First-principles data

Formula & Symmetry & System & Method & Remark & Result \\
\hline
Al$_{3}$InAs$_{4}$ & P$\bar{4}$3m & Mg-on-In substitution (Mg$_{\mathrm{In}}$), alloy with an ordered atomic arrangement & HSE & - & distance from the Mg atom to its nearest neighbour, As (charge -1) 2.56 Å; displacement of the Mg atom from the lattice site (charge -1) 0.00 Å \\
wurtzite ZnO & P6$_{3}$mc & Te-on-O substitution (Te$_{\mathrm{O}}$), most favourable atomic arrangement for each defect charge & r²SCAN & not checked against measurements & relaxation volume (charge +1, Fermi level at the valence band top) 22.3 Å³; relaxation volume (charge +1, Fermi level at the conduction band bottom) 23.9 Å³; slope of the formation energy with tensile biaxial strain in the (001) plane (charge +1, Fermi level at the valence band top) -224 meV/%; slope of the formation energy with tensile strain under uniaxial stress along [100] (charge +1, Fermi level at the valence band top) -59 meV/% \\